We ran rev-vdW-DF2 on Sn2Ge2Se3Te (space group Pm, monoclinic) (ε_[010] = +0.8%, uniaxial) and found that its mean lateral strain ε_lat is -0.268 %.
When L21 AuCuZn2 (ε_[111] = +2%, uniaxial) is calculated with DFT-PBE (remark: doubtful), the mean lateral strain ε_lat is -0.700 %.
When ScInN2 (space group R-3m, rhombohedral) (ε_[0001] = -0.75%, uniaxial) is calculated with DFT-PBE, the mean lateral strain ε_lat is 0.147 %.
When Ti2NbN3 (space group P-3m1, trigonal) (ε_[0001] = -1.5%, uniaxial) is calculated with DFT-PBE, the mean lateral strain ε_lat is 0.481 %.
We ran DFT-PBEsol on Na2Nb3S6 (space group R32, rhombohedral) (ε_[0001] = +1%, uniaxial) and found that its mean lateral strain ε_lat is -0.147 %.
When wurtzite ZnSe (space group P63mc) (+0.5% uniaxial strain along [0001]) is calculated with DFT-PBEsol, the mean lateral strain ε_lat is -0.140 %.
When AlGaN2 (space group P3m1, trigonal) (ε_[1-100] = -0.5%, uniaxial) is calculated with DFT-PBE, the mean lateral strain ε_lat is 0.118 %.
We ran DFT (r2SCAN) on delta3-MoN (ε_[0001] = -1%, uniaxial) and found that its mean lateral strain ε_lat is 0.332 %.